Calculated properties

compound, space group, case, theory, remark, result
monoclinic AgHS, C2/m, "neutral H vacancy defect (v_H), vs. pure elements, 24 atoms/cell", LDA, doubtful: it includes the strain energy of another functional's geometry, energy of formation 1.11 eV
HgZnSeTe, R3m, "neutral Zn-on-Hg antisite (next to 3 Se and 1 Te), 32-atom cell, from the pure elements", MACE-MPA-0 (machine-learned potential), -, energy of formation -0.77 eV
rhombohedral NaYTl2Cl6, R-3, "(11-20)-oriented surface, film 7.5 angstroms in thickness", r2SCAN, -, calculated energy band gap 4.29 eV
orthorhombic Ru2CoPtAl4, Cmmm, "neutral Ru-on-Pt antisite defect (Ru_Pt), vs. pure elements, 32 atoms/cell", r²SCAN+rVV10, -, energy of formation 1.03 eV
wurtzite zinc sulfide, P6_3mc, "neutral Cu in an interstitial position (Cu_i), calculated in a cell of 36 atoms", optB88-vdW, doubtful, total spin magnetic moment of the cell 0.499 Bohr magnetons; largest atomic spin magnetic moment 0.117 Bohr magnetons
In6AlP7, R3m, -, HLE16, -, calculated largest energy gap near the Fermi level 1.409 eV; calculated E_LUMO − E_HOMO 1.409 eV
Cd2HgS2Te, I-4m2, "In substituting for Cd, 1 in 10", r2SCAN, "doubtful: the k-mesh, or the interpolation on it, may be too coarse", average of the 4 shortest interatomic distances from the doping site 2.694 Å
rhombohedral SnSi3C, R3m, "(11-20)-oriented surface, film 7.4 angstroms in thickness", HSE06, doubtful: it includes the strain energy of another functional's geometry, surface formation energy 0.85 J m⁻²
rhombohedral ordered Sc0.2In0.6Ga0.2N, R3m, "(11-20)-oriented surface, film 5.2 angstroms in thickness", HISS, -, E_vac − E_CBM 3.60 eV
hexagonal Y4GaN3, P6_3/mmc, "neutral Y vacancy defect (v_Y) (6-fold site), calculated in a cell of 48 atoms", r2SCAN, doubtful, density of states within about 0.4 eV of the Fermi energy 0.240 states/eV per atom
orthorhombic Sr2Zn3O5, Immm, -, PBEsol, -, E_form -1.94 eV atom⁻¹
2H-tin disulfide, -, "vanadium dopant on a Sn site, site fraction 1/9", r²SCAN+D3(BJ), -, a-axis length 3.635 Å; c lattice constant 5.888 Å; average of the 6 shortest interatomic distances from the doping site 2.428 Å; volume change per atom -2.078 %